GGA-PBEsol predicts that Ge_Ga (site 2 of 2) in monoclinic InGa2AlAs4 (Pm) (1-in-8 replacement) (remark: doubtful) has a substitution energy of 1.0 eV.
r2SCAN meta-GGA predicts that the (100) surface plane of anti-K2NiF4-type K4OBr2 (slab thickness = 7.7 Å) has an ionization energy of 2.5 eV.
HSE12 predicts that a (0001) film of Ni2Sn3 (thickness ≈ 11 Å, Au substituted for the outermost Ni) has a WF of 4.2 eV.
r2SCAN+rVV10 gives NiCO5 (P1) (remark: doubtful: the run may have ended in a false, metastable or unconverged electronic or spin state) a magnetization M of 0.3 μB per atom.
vdW-DF2 predicts that Ge_O in hexagonal perovskite BaNiO3 (1-in-18 replacement) has a M_tot per cell of 2 Bohr magnetons and a largest on-site spin moment of 0.639 Bohr magnetons.
WC predicts that the (001) surface plane of cubic CdZrF6 (Fm-3m) (slab thickness = 4.2 Å) has an ionization energy of 8.9 eV.
HISS gives the (010) surface plane of monoclinic Ba2AgIn2 (C2/m) (slab thickness = 5.2 Å) a theoretical band gap of 0.0 eV.
DFT-LDA gives a (110) film of CaHg (about 10 Å thick) (remark: doubtful: the run may have ended in a false, metastable or unconverged electronic or spin state) a WF of 3.4 eV.
r2SCAN meta-GGA predicts that hexagonal Ca2TiIr3 (P63/mmc) has a mean density of states in a window of roughly ±0.4 eV centred on E_F of 0.644 states/eV per atom.
GGA-PBEsol predicts that trigonal TiV2MoN4 (P3m1) has a mean density of states in a window of roughly ±0.4 eV centred on E_F of 0.404 states/eV per atom.
GGA-PBEsol gives orthorhombic InBi2Se4 (Pbam) a mean density of states in a window of roughly ±0.4 eV centred on E_F of 0.292 states/eV per atom.
GGA-PBEsol gives V_Li^{×} (site 4 of 6) in trigonal Li14MnCuO9 (P3) (supercell size: 25 atoms, reference: pure elements) (remark: doubtful: a reported test of magnetic order or of stability may not show what is said of it) a defect formation enthalpy ΔH_f of 1.7 eV.
r2SCAN+rVV10+SOC predicts that tetragonal Pt12GaSn3 (P4/mmm) has a mean density of states in a window of roughly ±0.4 eV centred on E_F of 0.367 states/eV per atom.
r2SCAN meta-GGA gives tetragonal MgRh2PtB (P4/mmm) a mean density of states in a window of roughly ±0.4 eV centred on E_F of 0.600 states/eV per atom.
Stillinger-Weber (force field) gives the (11-20) surface plane of rhombohedral Cd2Zn2Se3Te (R3m) (slab thickness = 10.5 Å) a surface energy γ of 0.8 J m-2.
GGA-PBEsol gives Ta_Re in double perovskite Ba2CoReO6 (1-in-4 replacement) (remark: not the ground state) a M_tot per cell of 10 Bohr magnetons and a largest on-site spin moment of 2.478 Bohr magnetons.
HSEsol predicts that the (10-11) surface plane of rhombohedral Co2Cu2Al (R-3m) (slab thickness = 4.4 Å) has a theoretical band gap of 0.0 eV.
WC predicts that the (110) surface of RhPd8 (I4/mmm) (11.6 Å film) (remark: doubtful: it includes the strain energy of another functional's geometry) has a surface energy γ of 1.9 J m-2.
r2SCAN meta-GGA gives orthorhombic Hf4NbMoN6 (Amm2) an atomic volume of 11 Å³ per atom.
SOGGA gives the (100) surface plane of orthorhombic Au5Ag (Cmmm) (slab thickness = 12.4 Å) a mean density of states in a window of roughly ±0.2 eV centred on E_F of 0.283 states/eV per atom.
DFT-LDA predicts that the (110) surface plane of tetragonal In2SbSe (P4/mmm) (slab thickness = 5.9 Å) (remark: doubtful: it includes the strain energy of another functional's geometry) has a surface energy γ of 0.3 J m-2.
GGA-PBEsol predicts that V_Zr^{×} (8-fold site) in hexagonal Zr5Pb3As (P63/mcm) (36-atom simulation cell) has a mean density of states in a window of roughly ±0.4 eV centred on E_F of 0.593 states/eV per atom.
GGA-PBEsol predicts that Ru_Ir (site 1 of 2) in trigonal SrIr2P2 (P32) (1-in-18 replacement) has a substitution energy of 0.3 eV.
DFT-LDA predicts that In_Zn^{×} (site 3 of 3) in monoclinic Zn12In (C2/m) (26-atom simulation cell, In-rich chemical potentials) (remark: doubtful: it includes the strain energy of another functional's geometry) has a defect formation enthalpy ΔH_f of 0.0 eV.
SCAN+rVV10 gives the (10-11) surface plane of rhombohedral Ti2Se3 (R-3c) (slab thickness = 10.3 Å) (remark: doubtful: it includes the strain energy of another functional's geometry) a surface energy γ of 0.9 J m-2.
GGA-PBEsol gives the (100) surface of TiPt5 (Cmmm) (3.9 Å film) a surface energy γ of 2.4 J m-2.
HSE06 hybrid DFT predicts that the (010) surface of ScAgTe2O8 (Cmmm) (10.7 Å film) has an E_vac − E_CBM of 5.6 eV.
MACE-MPA-0 (machine-learned potential) predicts that triclinic TaNb3Sn2O12 (P1) has a bulk modulus B of 88 GPa.
GGA-PBEsol gives Cr-site vanadium in tetragonal CrRhNi2 (P4/mmm) (1-in-8 replacement) a mean density of states in a window of roughly ±0.4 eV centred on E_F of 1.202 states/eV per atom, a spin polarization ratio near the Fermi energy of 47.65 %, a M_tot per cell of 10.41 Bohr magnetons and a largest on-site spin moment of 1.869 Bohr magnetons.
Stillinger-Weber (force field) gives the (010) surface plane of orthorhombic Cd4ZnS4Se (Imm2) (slab thickness = 8.1 Å) a surface energy γ of 0.9 J m-2.
PET-OMat-S (machine-learned potential) gives TaNb2Mn3 (P4/mmm) (remark: without LO-TO splitting) a highest phonon wavenumber at q = 0 (without LO–TO splitting) of 299 cm-1.
DD-r2SCANH predicts that orthorhombic AgC4N3 (Ima2) has a theoretical width of the largest electronic gap close to E_F of 6.346 eV and a theoretical energy of the lowest unoccupied state relative to the highest occupied state of 6.346 eV.